| crystal | symmetry | case | method | remark | electron affinity [eV] |
|---|---|---|---|---|---|
| monoclinic Mo₂S₃Se | Pm | 2D sheet, 4L | SCAN | doubtful | 5.86 |